Relaxed structures from a DFT study of As on Al's site at the Al core of the perfect 60° dislocation in AlAs (F-43m)

They can include metastable forms and reference structures, such as a clean host or a free molecule. Learned potentials proposed many of the starting structures, and made any amorphous part.

The defect in the dipole's cell (Al287As289), relaxed in r2SCAN:
576
Lattice="18.933 -19.7561 -0.9002 22.6942 19.7561 0.4501 0 0 16.0645" pbc="T T T"
As 24.817 -0.43 -0.238
As 23.02 -3.708 -0.014
Al 18.33 -2.874 -0.026
Al 25.326 -2.861 -0.009
As 20.881 -6.993 0.146
Al 23.189 -6.17 0.119
As 16.09 -3.748 0.068
As 30.341 -3.42 0.142
As 20.673 -16.871 0.205
Al 23.047 -16.036 0.203
As 23.207 -13.567 0.228
Al 25.567 -12.772 0.239
As 25.621 -10.278 0.213
Al 20.94 -9.454 0.211
Al 27.963 -9.44 0.247
As 27.969 -6.918 0.178
Al 16.266 -6.192 0.217
Al 30.304 -5.99 0.235
Al 16.163 -16.045 0.255
As 16.29 -13.595 0.322
Al 18.596 -12.746 0.26
As 18.633 -10.29 0.261
Al 14.069 -9.491 0.385
As 14.009 -7.065 0.395
Al 11.625 -3.012 0.424
Al 32.858 -2.782 0.436
As 11.12 -0.632 0.352
As 11.782 -10.308 0.514
Al 9.461 -6.378 0.625
As 40.5 -0.441 0.602
As 33.647 -0.345 0.599
Al 36.052 0.451 0.62
As 7.14 -7.059 0.735
As 9.451 -3.994 0.753
As 36.55 2.859 0.75
Al 5.168 -2.841 0.887
Al 30.212 0.933 0.915
Al 32.132 3.967 0.877
Al 34.485 7.039 0.89
Al 1.239 0.449 1.048
As 32.167 6.359 1.011
As 5.75 -0.427 1.079
Al 8.192 0.339 1.079
As 8.858 2.758 1.13
Al 29.839 10.285 1.115
As 29.865 3.28 1.243
Al 11.361 3.462 1.248
As 11.332 6.011 1.229
Al 27.563 7.108 1.219
As 13.672 9.456 1.239
As 27.531 9.527 1.225
As 25.321 6.186 1.319
Al 13.662 6.934 1.298
As 20.681 9.449 1.332
Al 16.019 10.274 1.306
Al 22.989 10.29 1.307
As 16.089 12.763 1.301
As 23.047 12.751 1.33
Al 18.45 13.563 1.345
Al 25.352 13.614 1.292
As 16.25 2.843 1.43
Al 25.464 3.736 1.376
As 18.41 6.155 1.372
Al 20.72 6.984 1.368
As 18.66 16.03 1.397
As 25.537 16.068 1.369
Al 21.04 16.882 1.409
As 14.416 -0.527 1.525
As 23.217 2.86 1.481
Al 18.56 3.686 1.464
Al 16.659 0.39 1.633
As 21.357 -0.439 1.728
Al 23.621 0.422 1.726
As 28.336 -0.313 1.805
As 19.516 -3.717 2.004
As 26.618 -3.642 2.039
Al 21.796 -2.878 1.965
As 24.403 -6.972 2.142
Al 19.701 -6.173 2.147
Al 14.916 -2.916 2.056
Al 28.946 -2.718 2.072
Al 19.563 -16.032 2.221
Al 22.057 -12.739 2.236
As 22.108 -10.271 2.22
Al 24.438 -9.451 2.211
As 17.419 -7.021 2.225
Al 26.728 -6.123 2.163
As 17.229 -16.901 2.256
As 19.727 -13.572 2.261
Al 15.172 -12.766 2.343
As 29.123 -10.324 2.271
Al 17.483 -9.472 2.274
As 31.476 -6.889 2.268
As 15.193 -10.324 2.379
Al 12.863 -6.269 2.419
Al 33.858 -6.144 2.398
As 12.739 -3.851 2.414
As 34.027 -3.657 2.434
Al 10.628 -9.538 2.543
Al 36.473 -2.877 2.505
As 32.444 0.715 2.498
As 10.603 -7.136 2.608
As 37.058 -0.454 2.618
Al 39.432 0.423 2.615
Al 6.052 -6.215 2.767
Al 8.448 -3.106 2.799
Al 35.535 3.731 2.779
As 6.135 -3.781 2.872
As 33.179 3.044 2.866
As 35.559 6.165 2.88
Al 31.007 7.107 3.042
As 9.018 -0.734 3.102
As 2.308 -0.409 3.052
Al 4.688 0.442 3.086
As 5.248 2.874 3.11
Al 7.682 3.629 3.135
As 30.994 9.515 3.103
Al 28.72 3.972 3.243
As 7.789 6.122 3.153
As 28.704 6.373 3.233
Al 10.162 6.903 3.219
Al 12.506 10.332 3.228
Al 26.404 10.33 3.248
As 12.666 2.731 3.287
As 14.884 6.131 3.327
Al 24.171 7.009 3.331
As 17.193 9.448 3.323
As 24.124 9.462 3.311
Al 19.524 10.268 3.341
As 19.595 12.736 3.35
As 26.438 12.765 3.288
Al 21.926 13.578 3.348
Al 13.134 0.265 3.434
As 26.578 2.924 3.417
Al 14.992 3.642 3.4
As 21.887 6.162 3.383
Al 17.215 6.968 3.368
As 22.136 16.038 3.408
Al 24.475 16.918 3.392
As 19.767 2.86 3.496
Al 22.048 3.704 3.473
As 17.883 -0.442 3.687
Al 20.152 0.412 3.696
Al 27.075 0.525 3.716
As 24.844 -0.415 3.768
As 23.025 -3.7 4.002
Al 18.329 -2.875 3.99
Al 25.332 -2.851 4.006
Al 23.192 -6.165 4.135
As 16.089 -3.751 4.084
As 20.67 -16.871 4.222
Al 23.046 -16.036 4.219
As 23.206 -13.567 4.243
As 25.62 -10.278 4.228
Al 20.94 -9.453 4.226
As 20.883 -6.99 4.162
As 27.967 -6.918 4.191
Al 16.264 -6.194 4.233
Al 30.301 -5.993 4.248
As 30.329 -3.424 4.15
Al 16.144 -16.048 4.272
As 16.284 -13.597 4.338
Al 25.567 -12.772 4.255
Al 18.592 -12.747 4.274
As 18.632 -10.29 4.277
Al 27.962 -9.44 4.262
Al 14.064 -9.498 4.401
As 14.007 -7.07 4.41
Al 11.625 -3.013 4.441
Al 32.842 -2.77 4.399
As 11.121 -0.633 4.369
As 11.777 -10.32 4.526
As 33.522 -0.318 4.548
Al 9.461 -6.379 4.641
As 40.493 -0.441 4.615
Al 35.979 0.456 4.597
As 7.141 -7.061 4.753
As 9.451 -3.995 4.77
As 36.521 2.859 4.79
Al 5.17 -2.841 4.904
Al 34.481 7.024 4.915
Al 32.14 3.908 4.993
As 32.167 6.313 5.006
As 5.755 -0.428 5.095
Al 8.196 0.338 5.095
Al 1.235 0.449 5.063
As 8.859 2.758 5.146
Al 29.841 10.283 5.134
As 29.882 3.133 5.179
As 11.332 6.012 5.245
Al 11.362 3.462 5.264
As 25.316 6.197 5.345
Al 13.663 6.934 5.314
Al 27.558 7.118 5.252
As 13.672 9.457 5.255
As 27.53 9.534 5.251
Al 16.019 10.278 5.321
Al 22.989 10.289 5.326
As 23.048 12.749 5.348
As 16.088 12.769 5.313
Al 25.353 13.613 5.313
As 16.25 2.843 5.446
Al 25.443 3.751 5.421
As 18.41 6.153 5.39
Al 20.72 6.983 5.387
As 20.681 9.447 5.35
Al 18.45 13.564 5.358
As 18.658 16.031 5.41
As 25.539 16.066 5.387
Al 21.039 16.881 5.422
As 14.415 -0.529 5.542
As 23.206 2.862 5.504
Al 18.56 3.686 5.481
Al 16.658 0.39 5.65
As 21.362 -0.437 5.741
Al 23.626 0.424 5.732
As 28.241 -0.372 5.783
As 19.518 -3.713 6.02
Al 21.798 -2.875 5.982
As 26.618 -3.654 6.057
Al 14.916 -2.917 6.072
Al 28.96 -2.762 6.114
Al 30.197 0.934 6.079
Al 19.553 -16.033 6.234
As 22.106 -10.272 6.236
Al 24.436 -9.454 6.227
As 17.423 -7.014 6.241
As 24.401 -6.976 6.158
Al 19.704 -6.168 6.163
Al 26.727 -6.134 6.18
As 17.216 -16.902 6.27
As 19.722 -13.574 6.275
Al 22.053 -12.74 6.251
As 29.124 -10.321 6.286
Al 17.49 -9.462 6.291
As 31.479 -6.881 6.281
Al 15.189 -12.743 6.364
As 15.203 -10.306 6.396
Al 12.862 -6.272 6.435
Al 33.856 -6.114 6.4
As 12.739 -3.854 6.429
As 34.019 -3.609 6.427
Al 36.469 -2.865 6.514
Al 10.629 -9.545 6.559
As 10.603 -7.142 6.622
As 37.004 -0.439 6.607
Al 39.401 0.425 6.615
Al 32.626 0.709 6.712
Al 6.052 -6.216 6.784
Al 8.448 -3.107 6.816
Al 35.516 3.785 6.825
As 6.134 -3.782 6.889
As 35.588 6.208 6.905
As 33.228 3.058 6.95
As 9.018 -0.735 7.12
As 2.314 -0.409 7.061
Al 4.691 0.443 7.098
As 5.249 2.874 7.124
Al 31.028 7.084 7.057
As 30.998 9.496 7.112
Al 7.683 3.63 7.151
Al 28.767 3.921 7.223
As 7.79 6.123 7.169
As 28.728 6.327 7.229
Al 10.163 6.905 7.234
Al 12.509 10.338 7.243
As 12.665 2.73 7.304
As 14.884 6.13 7.343
As 17.192 9.447 7.336
As 24.122 9.465 7.332
Al 26.404 10.328 7.274
As 26.438 12.764 7.31
As 26.601 2.909 7.428
Al 14.992 3.642 7.416
As 21.886 6.162 7.404
Al 17.214 6.968 7.384
Al 24.168 7.014 7.357
Al 19.523 10.269 7.356
As 19.593 12.737 7.364
Al 21.924 13.578 7.363
As 22.136 16.037 7.421
Al 24.474 16.919 7.406
Al 13.133 0.264 7.45
As 19.765 2.86 7.516
Al 22.045 3.704 7.499
As 17.885 -0.441 7.702
Al 20.155 0.413 7.712
As 24.817 -0.433 7.788
Al 27.04 0.496 7.751
As 23.023 -3.706 8.019
Al 18.33 -2.874 8.006
Al 25.332 -2.865 8.027
As 16.09 -3.749 8.1
As 20.669 -16.87 8.233
Al 23.044 -16.036 8.232
As 25.621 -10.278 8.244
Al 20.94 -9.454 8.243
As 20.882 -6.992 8.178
As 27.972 -6.919 8.209
Al 16.265 -6.192 8.249
Al 23.191 -6.169 8.152
As 30.356 -3.425 8.18
Al 16.136 -16.052 8.294
As 23.205 -13.566 8.258
Al 25.566 -12.772 8.27
Al 18.593 -12.748 8.292
As 18.633 -10.29 8.293
Al 27.963 -9.441 8.278
Al 30.308 -5.992 8.267
As 16.288 -13.598 8.357
Al 14.066 -9.493 8.42
As 14.008 -7.066 8.427
As 11.121 -0.636 8.386
As 11.779 -10.312 8.547
Al 11.625 -3.016 8.456
Al 32.894 -2.76 8.453
As 40.497 -0.439 8.604
Al 35.985 0.434 8.645
Al 9.461 -6.383 8.656
As 33.598 -0.369 8.655
As 7.141 -7.071 8.766
As 9.451 -3.999 8.785
As 36.521 2.853 8.809
Al 5.167 -2.84 8.92
Al 34.482 7.033 8.938
Al 32.176 3.927 9.006
As 32.167 6.329 9.047
As 5.751 -0.427 9.113
Al 8.192 0.339 9.112
Al 1.236 0.45 9.066
Al 29.844 10.271 9.146
As 8.859 2.758 9.162
As 29.918 3.104 9.192
Al 11.361 3.463 9.28
As 11.332 6.012 9.261
Al 13.662 6.935 9.329
Al 27.581 7.075 9.262
As 13.672 9.459 9.269
As 27.54 9.5 9.26
Al 16.017 10.284 9.329
Al 22.985 10.292 9.346
As 16.084 12.777 9.314
Al 25.349 13.619 9.328
Al 25.464 3.739 9.44
As 18.408 6.156 9.407
As 25.325 6.186 9.358
Al 20.717 6.986 9.406
As 20.678 9.45 9.368
As 23.044 12.752 9.366
Al 18.447 13.57 9.369
As 18.657 16.036 9.417
As 25.535 16.071 9.404
Al 21.037 16.885 9.433
As 16.25 2.844 9.464
As 23.219 2.859 9.519
Al 18.559 3.688 9.5
As 14.416 -0.527 9.558
Al 16.659 0.391 9.665
As 21.357 -0.439 9.759
As 28.273 -0.368 9.791
Al 23.621 0.42 9.759
As 19.517 -3.714 10.036
Al 21.797 -2.878 9.999
As 26.623 -3.655 10.076
Al 14.916 -2.916 10.088
Al 28.967 -2.761 10.129
Al 30.277 0.889 10.083
Al 19.56 -16.031 10.25
Al 24.438 -9.454 10.244
As 24.403 -6.976 10.174
Al 19.703 -6.169 10.179
Al 26.729 -6.134 10.197
As 17.23 -16.9 10.284
As 19.728 -13.572 10.291
Al 22.057 -12.739 10.267
As 22.108 -10.272 10.252
As 29.123 -10.324 10.303
Al 17.49 -9.463 10.307
As 17.422 -7.014 10.257
As 31.48 -6.89 10.3
Al 15.188 -12.745 10.38
As 15.204 -10.307 10.413
Al 33.864 -6.145 10.424
As 12.739 -3.852 10.446
Al 12.862 -6.27 10.452
As 34.045 -3.67 10.453
Al 36.48 -2.868 10.532
Al 10.627 -9.541 10.577
As 10.603 -7.139 10.64
As 37.098 -0.454 10.607
Al 39.448 0.422 10.623
Al 6.052 -6.218 10.795
Al 8.448 -3.107 10.83
Al 32.696 0.664 10.752
Al 35.509 3.776 10.842
As 6.135 -3.783 10.903
As 35.589 6.202 10.924
As 33.223 3.043 10.98
As 9.017 -0.735 11.135
As 2.299 -0.404 11.077
Al 4.682 0.444 11.114
As 5.246 2.874 11.139
Al 31.024 7.093 11.083
As 30.995 9.503 11.135
Al 7.681 3.629 11.166
As 7.788 6.122 11.184
As 28.74 6.288 11.248
As 12.665 2.732 11.32
Al 28.801 3.869 11.275
Al 10.162 6.904 11.25
As 24.124 9.46 11.344
Al 12.507 10.333 11.26
Al 26.407 10.325 11.274
As 26.439 12.762 11.317
As 26.614 2.893 11.445
Al 14.991 3.644 11.432
As 14.883 6.133 11.359
As 21.889 6.16 11.417
Al 17.212 6.975 11.4
Al 24.173 7.007 11.37
As 17.187 9.458 11.352
Al 19.519 10.275 11.373
As 19.587 12.743 11.38
Al 21.919 13.584 11.379
As 22.129 16.044 11.438
Al 24.469 16.923 11.423
Al 13.133 0.266 11.466
As 19.77 2.861 11.53
Al 22.053 3.702 11.514
As 17.884 -0.44 11.718
Al 20.154 0.413 11.729
As 24.826 -0.436 11.802
Al 27.06 0.477 11.767
As 23.022 -3.708 12.035
Al 18.33 -2.874 12.022
Al 25.332 -2.868 12.045
As 16.089 -3.749 12.116
Al 23.046 -16.036 12.25
As 20.882 -6.992 12.194
As 27.974 -6.919 12.226
Al 23.19 -6.171 12.168
As 30.37 -3.425 12.191
As 20.673 -16.87 12.25
Al 16.145 -16.051 12.306
As 23.207 -13.566 12.275
Al 25.567 -12.772 12.287
Al 18.597 -12.747 12.307
As 18.635 -10.29 12.309
As 25.621 -10.279 12.26
Al 20.941 -9.454 12.259
Al 27.964 -9.44 12.294
Al 16.265 -6.192 12.265
Al 30.311 -5.988 12.281
As 16.294 -13.598 12.371
Al 14.065 -9.494 12.435
As 14.008 -7.067 12.443
As 11.12 -0.633 12.402
Al 11.625 -3.013 12.473
Al 32.922 -2.782 12.455
As 11.778 -10.314 12.563
As 33.763 -0.442 12.624
As 40.493 -0.436 12.642
Al 36.081 0.417 12.631
Al 9.461 -6.379 12.673
As 7.14 -7.062 12.782
As 9.451 -3.995 12.802
As 36.537 2.849 12.821
Al 5.167 -2.841 12.934
Al 34.474 7.03 12.95
Al 32.146 3.913 13.016
As 5.748 -0.427 13.126
Al 8.19 0.339 13.127
Al 1.233 0.451 13.094
As 32.161 6.321 13.067
As 8.857 2.758 13.178
Al 29.841 10.283 13.162
As 29.91 3.063 13.273
Al 11.36 3.462 13.296
As 11.331 6.012 13.277
Al 13.662 6.935 13.347
Al 27.573 7.092 13.255
As 13.671 9.458 13.288
As 27.536 9.514 13.264
Al 25.351 13.615 13.34
As 18.409 6.157 13.42
As 25.328 6.178 13.37
Al 20.719 6.986 13.418
As 20.679 9.451 13.38
Al 16.017 10.282 13.356
Al 22.987 10.293 13.356
As 16.083 12.774 13.351
As 23.044 12.753 13.378
Al 18.445 13.569 13.392
As 18.656 16.035 13.442
As 25.535 16.069 13.416
As 16.25 2.845 13.478
As 23.227 2.859 13.534
Al 18.559 3.688 13.512
Al 25.48 3.726 13.46
Al 21.035 16.887 13.455
As 14.416 -0.526 13.574
Al 16.659 0.391 13.682
As 21.362 -0.438 13.774
As 28.258 -0.392 13.801
Al 23.628 0.42 13.774
Al 21.797 -2.877 14.014
As 19.517 -3.714 14.052
As 26.615 -3.666 14.092
Al 14.917 -2.915 14.105
Al 28.953 -2.757 14.118
As 24.398 -6.982 14.19
Al 19.704 -6.169 14.195
Al 26.723 -6.14 14.212
As 17.234 -16.903 14.3
Al 19.564 -16.033 14.267
As 19.727 -13.573 14.309
Al 22.056 -12.741 14.284
As 22.106 -10.274 14.269
As 29.124 -10.322 14.32
Al 17.49 -9.463 14.322
Al 24.436 -9.457 14.259
As 17.422 -7.014 14.273
As 31.479 -6.884 14.319
Al 30.275 0.83 14.274
Al 15.19 -12.746 14.39
As 15.204 -10.308 14.427
Al 12.864 -6.268 14.468
Al 33.859 -6.132 14.459
As 12.74 -3.85 14.463
As 34.032 -3.638 14.503
Al 10.63 -9.536 14.591
Al 36.478 -2.872 14.556
Al 32.714 0.625 14.564
As 10.605 -7.135 14.656
As 37.067 -0.455 14.666
Al 39.435 0.421 14.666
Al 6.051 -6.215 14.813
Al 8.448 -3.106 14.846
Al 35.501 3.775 14.839
As 6.134 -3.781 14.919
As 35.591 6.2 14.932
As 33.224 3.012 14.969
As 2.305 -0.407 15.097
Al 4.686 0.443 15.132
Al 31.012 7.112 15.087
As 9.016 -0.733 15.15
As 5.248 2.874 15.157
Al 7.682 3.629 15.183
Al 28.786 3.956 15.246
As 7.789 6.123 15.201
As 30.996 9.519 15.15
As 12.665 2.731 15.336
As 28.713 6.362 15.259
Al 10.162 6.905 15.267
Al 12.507 10.336 15.278
Al 26.407 10.324 15.288
As 26.439 12.761 15.332
Al 14.992 3.643 15.448
As 14.884 6.131 15.375
As 21.889 6.161 15.43
Al 17.214 6.969 15.416
Al 24.174 7.009 15.376
As 17.192 9.449 15.37
As 24.124 9.462 15.357
Al 19.523 10.271 15.388
As 19.592 12.74 15.397
Al 21.923 13.581 15.395
Al 24.472 16.92 15.439
Al 13.133 0.266 15.482
As 19.768 2.861 15.543
As 26.636 2.882 15.463
Al 22.05 3.702 15.523
As 22.132 16.041 15.455
As 17.885 -0.441 15.734
Al 20.155 0.413 15.743
Al 27.07 0.442 15.778
